| formula | case | theory | remark | Bader charge of C (ground state) [e] | Bader charge of C (with the core hole, counting its charge) [e] | adsorbate's gain of Bader electrons with the core hole (which overstates the charge transfer) |
|---|---|---|---|---|---|---|
| silanol-terminated SiO2 (α-cristobalite, (101) face) with 4.9 single ≡Si–OH sites per nm² | C atom (in C4H12NOSi; bonded to 3 H and Si) of the adsorbed product of the step O-SiMe2(NMe2)* + N2O → O-SiMe(NMe2)(OMe)* + N2 (earlier: SiMe2(NMe2)2 binds at O-H and loses NMe2 as HNMe2), θ = 0.61 nm⁻² | r2SCAN on r2SCAN+rVV10 geometries | the product may have lower forms | -0.75 | -1.42 | 0.09 |